Task: estimate the rev-vdW-DF2 result for the reaction HCOOH* → CHOH* + O* on Ir(111) precovered with 1.9 (Cp) per nm² (1.61 nm² cell) (remark: this method missed its lab check on clean surfaces' barriers; the layer has a lower arrangement that the search missed).
Answer: forward activation barrier from the adsorbed reactant 0.77 eV and activation energy of the reverse reaction from the separately adsorbed products 0.61 eV

Task: estimate the optB88-vdW//rev-vdW-DF2 result for CH3OH* → CH3O* + H* on Ru(0001) at a precoverage of 1.3 COD per nm² (1.59 nm² cell, cod: 1,5-cyclooctadiene) (remark: the same calculation in rev-vdW-DF2 missed its lab check on clean surfaces' barriers).
Answer: forward activation barrier from the adsorbed reactant 0.65 eV and activation energy of the reverse reaction from the separately adsorbed products 1.32 eV

Q: What does r2SCAN+rVV10//rev-vdW-DF2 give for the reaction CCH2NH2* → CCHNH2* + H* on Co/Si-terminated CoSi2(110) (remark: the same calculation in rev-vdW-DF2 missed its lab check)?
A: The forward activation barrier from the adsorbed reactant is 0.97 eV.

Task: estimate the optB88-vdW//rev-vdW-DF2 result for the reaction Al(CH3CH(CH2)CH3)I* → AlI* + CH3CH(CH2)CH3* on Al/Cu-terminated θ-CuAl2(101) (remark: the same calculation in rev-vdW-DF2 missed its lab check).
Answer: forward activation barrier from the adsorbed reactant 0.90 eV

Q: What does RPBE//rev-vdW-DF2 give for the reaction CoH(PF3)4* → CoH(PF3)3* + PF3* on Co/Si-terminated CoSi(100) precovered with 15.4 Si per nm² (1.56 nm² cell) (remark: the layer is metastable; a lower path, on which other bonds change too, may exist; the reactant is unbound in this method, so this means little)?
A: The forward activation barrier from the adsorbed reactant is 1.64 eV.

Q: What does RPBE//rev-vdW-DF2 give for the elementary step CH3N(CH2)CH2* + * → CH3N(CH)CH2* + H* on Pt(111)?
A: The forward activation barrier from the adsorbed reactant is 0.64 eV.

Task: estimate the rev-vdW-DF2 result for the dissociation step *CHCCHCO → *CHCCH + *CO on the (110) facet of RuAl terminated by both Al and Ru (remark: this method missed its lab check).
Answer: forward activation barrier from the adsorbed reactant 0.71 eV and transition-state energy referenced to the vapor-phase reactant -3.61 eV

Q: What does r2SCAN+rVV10//rev-vdW-DF2 give for the reaction Co(CH2CHCH2)(CO)3* → Co(CO)3* + CH2CHCH2* on Co(0001) (remark: the same calculation in rev-vdW-DF2 missed its lab check; a ligand is bound by another atom than usual; its magnetic state may differ from rev-vdW-DF2's; it probably has a faster way to split)?
A: The forward activation barrier from the adsorbed reactant is 0.14 eV.

Task: estimate the optB88-vdW//rev-vdW-DF2 result for the reaction Sc(cyclo[CCHCHCHCH])* → Sc* + cyclo[CCHCHCHCH]* on Sc/Si-terminated ScSi(010) (axes c < a < b) (remark: the same calculation in rev-vdW-DF2 missed its lab check; the saddle has no imaginary mode on a rigid slab; DFT didn't follow the whole path).
Answer: forward activation barrier from the adsorbed reactant 1.67 eV

Q: What does RPBE//rev-vdW-DF2 give for the reaction H2* → 2 H* on Mo(321) precovered with 2.4 (Cp) per nm² (1.67 nm² cell) (remark: the layer has a lower arrangement that the search missed)?
A: The forward activation barrier from the adsorbed reactant is 0.16 eV, the activation energy of the reverse reaction from the separately adsorbed products is 1.02 eV and the transition-state energy referenced to the vapor-phase reactant is -0.05 eV.

Q: What does r2SCAN+rVV10//rev-vdW-DF2 give for the reaction Si2H6* → 2 SiH3* on Ru/Si-terminated CsCl-type RuSi(110) precovered with 7.2 Cl per nm² (0.97 nm² cell) (remark: the same calculation in rev-vdW-DF2 missed its lab check on clean surfaces' barriers; the surface itself rearranges; the layer rearranges into a higher form than its reference, and a lower one may exist)?
A: The forward activation barrier from the adsorbed reactant is 0.68 eV, the activation energy of the reverse reaction from the separately adsorbed products is 0.67 eV and the change in transition-state energy from the clean surface, with both energies relative to the gas is 0.88 eV.

Q: What does optB88-vdW//rev-vdW-DF2 give for SiH3CH3* → CH3* + SiH3* on silicon-terminated tetragonal MoSi2(112) with 16.9 preadsorbed F/nm² (1.24 nm² cell) (remark: the same calculation in rev-vdW-DF2 missed its lab check on clean surfaces' barriers; the surface itself rearranges; the layer has a lower arrangement that the search missed; the layer rearranges into a higher form than its reference, and a lower one may exist; may include a further rebuilding of the surface)?
A: The forward activation barrier from the adsorbed reactant is 3.43 eV.